First-principles data

Formula & System & Theory & Remark & Initial-state Bader charge of Ga (no core hole) [e] & Ga Bader charge (core-hole state, incl. hole charge) [e] \\
\hline
clean GaN(10$\bar{1}$0) & surface Ga atom (bonded to H and 3 N; 0.1 Å above the adsorbate-free surface's top heavy atom) beside reacted SiH3(NiPr2) (split into C6H16NSi (on Ga and N) and H (on Ga)), adsorbate coverage of 1.01 per nm² & r2SCAN on r2SCAN+rVV10 geometries & other products may be lower & 1.46 & 1.77 \\
clean GaAs(110) & surface Ga atom (bonded to 3 As, and to O of the adsorbate; 0.3 Å below the adsorbate-free surface's top heavy atom) beside intact adsorbed AlMe2(OiPr), adsorbate coverage of 0.74 per nm² & r2SCAN on r2SCAN+rVV10 geometries & - & 0.92 & 0.89 \\